When monoclinic B8FeMn (P2/m) is calculated with PBEsol, the volume is 7.1 Å³ per atom.
We ran r²SCAN on monoclinic Be4Mg2SeTe5 (Cm) (pressurized to 2 GPa) and found that its computed smallest direct gap is 2.546 eV.
When rhombohedral Ga2In3P2Sb3 (R3m) is calculated with HSE06, the computed band gap is 0.00 eV.
We ran PBEsol+DMFT on tetragonal AlNi5Se2 (I4/mmm) ((001) plane strained biaxially by +2.25%, remaining dimensions unchanged) and found that its largest lasting moment of a d shell in the paramagnet is 0.091 μB, its largest instantaneous moment of a d shell is 1.020 μB and its mass enhancement of the quasiparticles is 1.430.